DFT results

(111) surface of silicon with every outermost atom terminated by a single hydrogen atom, etch step (*Si)GeH2(OH) + H(g) → *Si• + GeH3(OH)(g) (H• breaking the last Ge-Si back bond, from the Ge side), lateral cell size: 1.15 nm² | transition-state theory on r2SCAN+rVV10 (remark: this method missed its lab check on barriers; a lower path may exist; for an etchant aimed at that atom, though a free one may go elsewhere; semilocal DFT tends to lower or remove radicals' barriers) | log10 of the reaction rate per free site in s⁻¹ from the gas phase at 1 Torr and 25 °C 5.6 | log10 of the reaction rate per free site in s⁻¹ from the gas phase at 1 Torr and 250 °C 5.5 | log10 of the reaction rate per free site in s⁻¹ from the gas phase at 1 Torr and 600 °C 5.4